DFT results

Crystal	Space group	Case	Theory	Remark	Result	experimental value
HfTiN	Cmmm	1 + 1 superlattice	PW91	-	density of states within about 0.4 eV of the Fermi level 0.495 states/eV per atom	-
Cu3Te2	P4mm	-	GGA-PBEsol	-	density of states within about 0.4 eV of the Fermi level 0.390 states/eV per atom	-
Ba₂TiSnO₆ (barium titanium tin oxide)	P4/mmm	-	DFT-LDA	-	formation energy -3.07 eV per atom	-
TiAl	P4/nmm	2 + 2 superlattice	GGA-PBEsol	-	resistivity times mean free path, ρλ (along c) 11.94 10⁻¹⁶ Ω m²	-
ordered In₀.₅Ga₀.₅Se	-	two-dimensional (2D) nanosheet	DFT-LDA	doubtful	ionization potential 6.28 eV	-
ThCr2Si2-type SrCo₂P₂	I4/mmm	-	PW91	-	density of states within about 0.4 eV of the Fermi level 0.695 states/eV per atom; spin polarisation near the Fermi level 17.61 %; largest spin moment on one atom 0.381 μB	-
ordered Sn₀.₂₅Ge₀.₂₅Si₀.₅O₂	Pm	(2+2) SL	MACE-MPA-0+D3(BJ) (machine-learned potential)	-	formation energy -2.30 eV per atom	-
Hf₃O (hafnium oxide)	P6₃22	-	GGA-PBE	doubtful: it includes the strain energy of another functional's geometry	formation energy -1.37 eV per atom	-
Sb₂SSeTe	-	two-dimensional (2D) nanosheet, parallel-stacked bilayer, Te on top of Sb	PBE+D3(BJ)	doubtful	electron affinity 5.53 eV	-
HfSiO₄	Cmmm	-	GW (G0W0@PBE)	-	calculated band gap 3.57 eV	HfSiO4 (amorphous): band gap = 6.0 eV
InTe (indium telluride)	-	two-dimensional (2D) nanosheet, bilayer, 180° twist, Te above a hollow site	r²SCAN	doubtful: it includes the strain energy of another functional's geometry	binding energy of the two layers 0.008 J/m²	-
ordered Si₀.₅Sn₀.₂₅Ge₀.₂₅	Pmm2	(2+2) SL	DFT-LDA	-	density of states within about 0.4 eV of the Fermi level 0.075 states/eV per atom	-